## ordered Sc0.5Al0.5N (space group Pmmn), uniaxial strain ∥ [100]: +1.5%
GGA-PBEsol results
E_strain: 3.052 meV/atom
σ (uniaxial, tension positive): 6.762 GPa

## Ga5In2P7 (space group R3m)
PET-OMAD-S (machine-learned potential) results
formation energy from the elements: -0.3 eV atom⁻¹

## strontium hafnate (SrHfO3) (space group Cmcm)
HSE results
crystallographic density Dx: 7.725 g cm⁻³
average nearest-neighbor distance: 2.171 angstrom
lattice parameter a: 3.208 angstrom
b-axis lattice constant: 10.83 angstrom
unit cell dimension c: 7.771 angstrom
average distance from the Sr site to its 8 nearest neighbors: 2.621 angstrom
experiment: SrHfO3 (perovskite): density = 7.74 g/cm³ (from unit-cell volume)

## Br6CsGeSb (space group P312)
PET-OMAD-S (machine-learned potential) results
formation energy from the elements: -1.0 eV atom⁻¹

## La6MoO12 (space group R-3), -0.75% (10-10) biaxial strain
r²SCAN results
E_strain: 1.169 meV/atom
mean in-plane normal stress in the tension-positive convention: -1.575 GPa

## BaPdZn3 (space group I4mm)
r²SCAN results
density of electronic states g(E) within roughly 0.2 eV on either side of the Fermi level: 0.513 states/eV per atom
direction-averaged Drude plasma frequency: 5.139 eV
basal-plane Drude plasma energy ħω_p: 5.593 eV
c-axis Drude plasma frequency: 4.082 eV
resistivity–mean free path product in the basal plane: 11.05 10⁻¹⁶ Ω m²
product of resistivity and electron mean free path along the c direction: 17.58 10⁻¹⁶ Ω m²

## Zn5SSe2Te2 (space group R3m)
HSE results
calculated Eg^dir: 1.471 eV

## AsGa2InN2 (space group P3m1)
GGA-PBEsol results
atomic volume: 16 Å³/atom

## ordered Hf0.5Zr0.5Se0.5Te1.5 (space group Cm)
optB88-vdW results
density of electronic states g(E) within roughly 0.4 eV on either side of the Fermi level: 0.228 states/eV per atom

## Li7P (space group Fm-3m)
GGA-PBEsol results
density of electronic states g(E) within roughly 0.2 eV on either side of the Fermi level: 0.387 states/eV per atom
Hill-averaged shear modulus GH: 7.83 GPa
modulus of elasticity (Hill average): 20.99 GPa
elastic tensor component C11: 22.82 GPa
elastic tensor component C12: 21.61 GPa
elastic tensor component C44: 23.25 GPa

## ordered InP0.25As0.75 (space group C2/m)
r2SCAN+SOC results
atomic volume: 22 Å³/atom

## BBaCu2P (space group I4mm)
HISS results
density of electronic states g(E) within roughly 0.2 eV on either side of the Fermi level: 0.311 states/eV per atom

## AuIn2Ti (space group P4/mmm), uniaxial strain ∥ [001]: -2.4%
HSE12s+SOC results
remark: without LO-TO splitting
top zone-centre optical mode: 242 1/cm

## ordered Si0.5Ge0.5 (space group P-6m2), shear strain of +2.4% between the [0001] and [11-20] directions
HSE results
min. optical phonon freq. at Γ (imag. as negative): 67.11 1/cm

## Sr2CuO2Br (space group R-3m)
GGA-PBEsol results
remark: without LO-TO splitting
top zone-centre optical mode: 649 1/cm

## CoIrMo2Ru2Si6 (space group Fmm2), shear strain of +3.6% between the [010] and [001] directions
r²SCAN results
average nearest-neighbor distance: 2.384 angstrom
shortest Ir–neighbor distance in the first coordination shell: 2.461 angstrom
maximum first-shell Ir–neighbour separation r_max: 2.527 angstrom